Computed values

With r2SCAN + SOC, we obtain for n-type carriers in PN2H (phospham) in P2_12_12_1 a 600 K Seebeck coefficient when doped to 1e+18 carriers per cubic centimeter of -662 uV/K, a 600 K Seebeck coefficient when doped to 1e+19 carriers per cubic centimeter of -465 uV/K, a 600 K Seebeck coefficient when doped to 1e+20 carriers per cubic centimeter of -274 uV/K and a 600 K Seebeck coefficient when doped to 1e+21 carriers per cubic centimeter of -104 uV/K.
Calculations on hole carriers in Hf3Pt4Bi2Sb2 in I-42m with HSE06 + SOC yield a 600 K Seebeck coefficient when doped to 1e+18 carriers per cubic centimeter of 616 uV/K, a 600 K Seebeck coefficient when doped to 1e+19 carriers per cubic centimeter of 423 uV/K, a 600 K Seebeck coefficient when doped to 1e+20 carriers per cubic centimeter of 233 uV/K and a 600 K Seebeck coefficient when doped to 1e+21 carriers per cubic centimeter of 83 uV/K.
Calculations on n-type carriers in AgMg2GaS4 in I-42m with HSE06 + SOC yield a 600 K Seebeck coefficient when doped to 1e+18 carriers per cubic centimeter of -402 uV/K, a 600 K Seebeck coefficient when doped to 1e+19 carriers per cubic centimeter of -212 uV/K and a 600 K Seebeck coefficient when doped to 1e+20 carriers per cubic centimeter of -70 uV/K.
With r2SCAN + SOC, we obtain for n-type carriers in SrCaGe in Pnma (remark: The undoped crystal's own electrons and holes change the coefficient by 10 μV/K or more up to 10¹⁸ per cm³ at 900 K, and the second set's often at heavier doping and lower temperature too. Those values hang on the gap, and on giving electrons and holes the same relaxation time. r2SCAN usually makes a gap too narrow. HSE06 gives these bands a gap of 0.86 eV) a 600 K Seebeck coefficient when doped to 1e+18 carriers per cubic centimeter of -462 uV/K, a 600 K Seebeck coefficient when doped to 1e+19 carriers per cubic centimeter of -270 uV/K, a 600 K Seebeck coefficient when doped to 1e+20 carriers per cubic centimeter of -118 uV/K and a 600 K Seebeck coefficient when doped to 1e+21 carriers per cubic centimeter of -79 uV/K.
Calculations on hole carriers in Na4TiO4 (sodium orthotitanate) in P-1 with HSE06 + SOC (remark: The holes are so heavy that they may hop rather than move in bands, which the calculation assumes) yield a 600 K Seebeck coefficient when doped to 1e+18 carriers per cubic centimeter of 879 uV/K, a 600 K Seebeck coefficient when doped to 1e+19 carriers per cubic centimeter of 681 uV/K, a 600 K Seebeck coefficient when doped to 1e+20 carriers per cubic centimeter of 483 uV/K and a 600 K Seebeck coefficient when doped to 1e+21 carriers per cubic centimeter of 286 uV/K.
Calculations on hole carriers in DySb (dysprosium antimonide) in Fm-3m with r2SCAN + SOC (remark: The undoped crystal's own electrons and holes change the coefficient by 10 μV/K or more up to 10²¹ per cm³ at 300 K, up to 10²¹ at 600 K and up to 10²¹ at 900 K, and the second set's often at heavier doping and lower temperature too. Those values, of which some even have their sign reversed, hang on the overlap, and on giving electrons and holes the same relaxation time. r2SCAN can close a real gap. In the DFT code and without spin-orbit coupling, HSE06 gives these bands no gap) yield a 600 K Seebeck coefficient when doped to 1e+18 carriers per cubic centimeter of -13 uV/K, a 600 K Seebeck coefficient when doped to 1e+19 carriers per cubic centimeter of -13 uV/K, a 600 K Seebeck coefficient when doped to 1e+20 carriers per cubic centimeter of -12 uV/K and a 600 K Seebeck coefficient when doped to 1e+21 carriers per cubic centimeter of 6 uV/K.
Calculations on n-type carriers in Ge(SeO3)2 in P2_1/c with HSE06 + SOC yield a 600 K Seebeck coefficient when doped to 1e+18 carriers per cubic centimeter of -585 uV/K, a 600 K Seebeck coefficient when doped to 1e+19 carriers per cubic centimeter of -387 uV/K, a 600 K Seebeck coefficient when doped to 1e+20 carriers per cubic centimeter of -199 uV/K and a 600 K Seebeck coefficient when doped to 1e+21 carriers per cubic centimeter of -73 uV/K.
Calculations on n-type carriers in ZnAu2O4 in I4_1/a with HSE06 + SOC yield a 600 K Seebeck coefficient when doped to 1e+18 carriers per cubic centimeter of -797 uV/K, a 600 K Seebeck coefficient when doped to 1e+19 carriers per cubic centimeter of -599 uV/K, a 600 K Seebeck coefficient when doped to 1e+20 carriers per cubic centimeter of -400 uV/K and a 600 K Seebeck coefficient when doped to 1e+21 carriers per cubic centimeter of -204 uV/K.
Calculations on n-type carriers in AuI (gold(I) iodide) in P4_2/ncm with r2SCAN + SOC yield a 600 K Seebeck coefficient when doped to 1e+18 carriers per cubic centimeter of -674 uV/K, a 600 K Seebeck coefficient when doped to 1e+19 carriers per cubic centimeter of -476 uV/K, a 600 K Seebeck coefficient when doped to 1e+20 carriers per cubic centimeter of -284 uV/K and a 600 K Seebeck coefficient when doped to 1e+21 carriers per cubic centimeter of -117 uV/K.
With r2SCAN + SOC, we obtain for holes in InSbTe2 in R3m (remark: The undoped crystal's own electrons and holes change the coefficient by 10 μV/K or more up to 10²⁰ per cm³ at 300 K, up to 10²⁰ at 600 K and up to 10²⁰ at 900 K, and the second set's often at heavier doping and lower temperature too. Those values hang on the overlap, and on giving electrons and holes the same relaxation time. r2SCAN can close a real gap. HSE06 gives these bands no gap) a 600 K Seebeck coefficient when doped to 1e+18 carriers per cubic centimeter of 14 uV/K, a 600 K Seebeck coefficient when doped to 1e+19 carriers per cubic centimeter of 20 uV/K, a 600 K Seebeck coefficient when doped to 1e+20 carriers per cubic centimeter of 69 uV/K and a 600 K Seebeck coefficient when doped to 1e+21 carriers per cubic centimeter of 56 uV/K.
With r2SCAN + SOC, we obtain for n-type carriers in ordered Sn0.75Ge0.25Te in R3m (remark: The undoped crystal's own electrons and holes change the coefficient by 10 μV/K or more up to 10¹⁸ per cm³ at 300 K, up to 10¹⁹ at 600 K and up to 10²⁰ at 900 K, and the second set's often at heavier doping and lower temperature too. Those values, of which some even have their sign reversed, hang on the gap, and on giving electrons and holes the same relaxation time. r2SCAN usually makes a gap too narrow. HSE06 gives these bands a gap of 0.17 eV) a 600 K Seebeck coefficient when doped to 1e+18 carriers per cubic centimeter of 53 uV/K, a 600 K Seebeck coefficient when doped to 1e+19 carriers per cubic centimeter of -192 uV/K, a 600 K Seebeck coefficient when doped to 1e+20 carriers per cubic centimeter of -169 uV/K and a 600 K Seebeck coefficient when doped to 1e+21 carriers per cubic centimeter of -101 uV/K.
Calculations on holes in La2ReO5 in I4/m with HSE06 + SOC yield a 600 K Seebeck coefficient when doped to 1e+18 carriers per cubic centimeter of 778 uV/K, a 600 K Seebeck coefficient when doped to 1e+19 carriers per cubic centimeter of 580 uV/K, a 600 K Seebeck coefficient when doped to 1e+20 carriers per cubic centimeter of 380 uV/K and a 600 K Seebeck coefficient when doped to 1e+21 carriers per cubic centimeter of 175 uV/K.